DFT results

We ran ensemble Monte Carlo (on r2SCAN's valleys corrected by HSE06) on ordered Ba0.8Sr0.2O [I4/m, tetragonal] (remark: still rising where the simulation ends) and found that its maximum drift velocity of electrons at 600 K is 1.008 10⁷ cm/s.

We ran ensemble Monte Carlo (on r2SCAN's valleys corrected by HSE06, with an input set by hand) on Sb2SiO5 [C2/c] (bands: hse06, direction: fastest, kelvin: 600, field: 100, length: 50, height: 0.7) (remark: with an input chosen by hand) and found that its maximum drift velocity of electrons at 600 K is 1.107 10⁷ cm/s, its field at which electrons reach 90% of their maximum velocity at 600 K is 780 kV/cm, its field at the electrons' peak velocity at 600 K is 1100 kV/cm, its fall of the electrons' velocity between the field of its maximum and twice that field at 600 K is 23 %, its drift velocity of electrons at 100 kV/cm and 600 K is 0.17 10⁷ cm/s and its mean energy of electrons at 100 kV/cm and 600 K is 0.087 eV.

We ran ensemble Monte Carlo (on r2SCAN's valleys corrected by HSE06, with an input set by hand) on sulvanite NbCu3S4 [P-43m, cubic] (bands: hse06, direction: fastest, kelvin: 600, field: 100, length: 50, screening: 0.0409) (remark: with an input chosen by hand, still rising where the simulation ends) and found that its maximum drift velocity of electrons at 600 K is 0.37 10⁷ cm/s.

We ran ensemble Monte Carlo (on r2SCAN's valleys corrected by HSE06, with an input set by hand) on ordered AgIn0.5Ga0.5O2 [P2/m, monoclinic] (bands: hse06, direction: fastest, kelvin: 600, field: 100, length: 50, mass: 0.4) (remark: with an input chosen by hand) and found that its maximum drift velocity of electrons at 600 K is 1.43 10⁷ cm/s, its field at which electrons reach 90% of their maximum velocity at 600 K is 300 kV/cm, its drift velocity of electrons at 100 kV/cm and 600 K is 0.48 10⁷ cm/s, its mean energy of electrons at 100 kV/cm and 600 K is 0.091 eV, its mean velocity of electrons over their first 50 nm at 100 kV/cm and 600 K is 0.46 10⁷ cm/s and its electron mobility along the field by Monte Carlo at 600 K is 52 cm²/(V s).

We ran ensemble Monte Carlo (on r2SCAN's valleys corrected by HSE06, with an input set by hand) on Cd3NaRbO4 [Cm, monoclinic] (bands: hse06, direction: fastest, kelvin: 600, field: 100, length: 50, alpha: 0.42) (remark: with an input chosen by hand) and found that its maximum drift velocity of electrons at 600 K is 1.584 10⁷ cm/s, its field at which electrons reach 90% of their maximum velocity at 600 K is 200 kV/cm, its drift velocity of electrons at 100 kV/cm and 600 K is 0.71 10⁷ cm/s, its mean energy of electrons at 100 kV/cm and 600 K is 0.106 eV, its mean velocity of electrons over their first 50 nm at 100 kV/cm and 600 K is 0.66 10⁷ cm/s and its electron mobility along the field by Monte Carlo at 600 K is 71 cm²/(V s).

When Ca2SrP2 [P-3m1, trigonal] is calculated with ensemble Monte Carlo (on r2SCAN's valleys corrected by HSE06) (remark: still rising where the simulation ends), the maximum drift velocity of electrons at 600 K is 0.445 10⁷ cm/s.

We ran ensemble Monte Carlo (on r2SCAN's valleys corrected by HSE06) on RbLiZn3O4 [Cm] and found that its maximum drift velocity of electrons at 600 K is 1.667 10⁷ cm/s, its field at which electrons reach 90% of their maximum velocity at 600 K is 400 kV/cm, its electron mobility along the field by Monte Carlo at 600 K is 44 cm²/(V s), its mean energy of electrons at 100 kV/cm and 600 K is 0.088 eV, its mean velocity of electrons over their first 50 nm at 100 kV/cm and 600 K is 0.41 10⁷ cm/s and its drift velocity of electrons at 100 kV/cm and 600 K is 0.43 10⁷ cm/s.